First-principles data

According to DFT-PBEsol, tetragonal Li5Pt3Sb3 (I-4m2, #119) (wavelength: 633, thickness: 10) has a plasma energy (minimum over polarisation directions) of 5.99 eV, a second-highest principal plasma energy divided by the highest of 1, a transparency bandwidth above the lowest plasmon energy of 0.00 eV, an optical reflectance for 633 nm light of 75 %, a plasmonic FOM (−Re ε/Im ε) at 633 nm of 2.42 and a L* of 68. At the DFT-PBEsol level, orthorhombic Ti2Se2S (Immm, #71) (wavelength: 633, thickness: 200) shows a plasma energy (minimum over polarisation directions) of 3.22 eV, an optical reflectance for 633 nm light of 38 %, a plasmonic FOM (−Re ε/Im ε) at 633 nm of 0.00, a L* of 71, a red–green coordinate a* of -4 and a b* value of -3. At the DFT-PBEsol level, trigonal MgPt2Al2 (P-3m1, #164) (wavelength: 633, thickness: 10) shows a plasma energy (minimum over polarisation directions) of 5.98 eV, a second-highest principal plasma energy divided by the highest of 1, an optical reflectance for 633 nm light of 50 %, a plasmonic FOM (−Re ε/Im ε) at 633 nm of 0.34, a L* of 70 and a red–green coordinate a* of 9. At the DFT-PBEsol level, B2 RhSi (wavelength: 633, thickness: 10) shows a plasma energy (minimum over polarisation directions) of 6.90 eV, an optical reflectance for 633 nm light of 50 %, a plasmonic FOM (−Re ε/Im ε) at 633 nm of 0.25, a L* of 72, a red–green coordinate a* of 3 and a b* value of 5. According to PBE+D3, trigonal ZrICl (P3m1, #156) (wavelength: 633, thickness: 10) has a plasma energy (minimum over polarisation directions) of 0.91 eV, a transparency bandwidth above the lowest plasmon energy of 0.00 eV, an optical reflectance for 633 nm light of 40 %, a plasmonic FOM (−Re ε/Im ε) at 633 nm of 0.00, a L* of 63 and a red–green coordinate a* of -7. At the DFT-PBEsol level, cubic CaTl2Bi (Fm-3m, #225) (wavelength: 300, thickness: 10) shows a plasma energy (minimum over polarisation directions) of 5.60 eV, a second-highest principal plasma energy divided by the highest of 1, an optical reflectance for 300 nm light of 67 %, a plasmonic FOM (−Re ε/Im ε) at 300 nm of 1.28, a L* of 86 and a red–green coordinate a* of 2. According to DFT-r2SCAN, tetragonal LiMgIn2 (P4/mmm, #123) (wavelength: 225, thickness: 10) has a plasma energy (minimum over polarisation directions) of 7.20 eV, a second-highest principal plasma energy divided by the highest of 1, an optical reflectance for 225 nm light of 80 %, a plasmonic FOM (−Re ε/Im ε) at 225 nm of 3.44, a L* of 85 and a red–green coordinate a* of 7. According to DFT-r2SCAN, tetragonal Li2ZnIn2 (P4/m, #83) (wavelength: 300, thickness: 10) has a plasma energy (minimum over polarisation directions) of 6.91 eV, a second-highest principal plasma energy divided by the highest of 0.87, an optical reflectance for 300 nm light of 74 %, a plasmonic FOM (−Re ε/Im ε) at 300 nm of 1.92, a L* of 93 and a red–green coordinate a* of 0.00. According to DFT-r2SCAN, orthorhombic Li2Pt3Al6 (Immm, #71) has a plasma energy (minimum over polarisation directions) of 6.63 eV, a solar absorption efficiency of a flat surface of 24 %, a plasmonic FOM (−Re ε/Im ε) at 633 nm of 4.12, an optical reflectance for 633 nm light of 87 % and a visible light transmittance of a film 10 nm thick of 75 %. According to DFT-r2SCAN, orthorhombic TiSeCl (Pmmn, #59) has a plasma energy (minimum over polarisation directions) of 0.66 eV, a solar absorption efficiency of a flat surface of 65 %, a plasmonic FOM (−Re ε/Im ε) at 633 nm of 0.00, an optical reflectance for 633 nm light of 24 %, a visible light transmittance of a film 10 nm thick of 57 % and a reflectivity difference ΔR between polarisations at λ = 633 nm of 18 points. According to DFT-PBE, rhombohedral MgPt4Al4 (R-3m, #166) (wavelength: 633, thickness: 10) has a plasma energy (minimum over polarisation directions) of 4.75 eV, an optical reflectance for 633 nm light of 66 %, a plasmonic FOM (−Re ε/Im ε) at 633 nm of 0.86, a L* of 79, a red–green coordinate a* of 4 and a b* value of 11. At the DFT-PBEsol level, PdPb2 (Fm-3m) (wavelength: 633, thickness: 10) shows a plasma energy (minimum over polarisation directions) of 7.18 eV, a second-highest principal plasma energy divided by the highest of 1, an optical reflectance for 633 nm light of 86 %, a plasmonic FOM (−Re ε/Im ε) at 633 nm of 2.57, a L* of 92 and a red–green coordinate a* of -3. According to DFT-r2SCAN, CsCl-type ScPd (wavelength: 633, thickness: 10) has a plasma energy (minimum over polarisation directions) of 6.77 eV, a lowest plasmon energy of 10.68 eV, a transparency bandwidth above the lowest plasmon energy of 0.23 eV, an optical reflectance for 633 nm light of 59 %, a plasmonic FOM (−Re ε/Im ε) at 633 nm of 0.97 and a L* of 71. According to DFT-PBEsol, tetragonal BaMg2Hg2 (I4/mmm, #139) (wavelength: 555, thickness: 10) has a plasma energy (minimum over polarisation directions) of 4.83 eV, a second-highest principal plasma energy divided by the highest of 1, an optical reflectance for 555 nm light of 67 %, a plasmonic FOM (−Re ε/Im ε) at 555 nm of 1.03, a L* of 86 and a red–green coordinate a* of 0.00. According to r2SCAN+rVV10, rhombohedral CaYS2 (R-3m, #166) has a plasma energy (minimum over polarisation directions) of 3.96 eV, a solar absorption efficiency of a flat surface of 45 %, a plasmonic FOM (−Re ε/Im ε) at 633 nm of 1.23 and an optical reflectance for 633 nm light of 59 %. According to r2SCAN+rVV10, tetragonal Cu2TeI (P4mm, #99) has a plasma energy (minimum over polarisation directions) of 0.66 eV, a solar absorption efficiency of a flat surface of 63 %, a plasmonic FOM (−Re ε/Im ε) at 633 nm of 0.00 and an optical reflectance for 633 nm light of 31 %.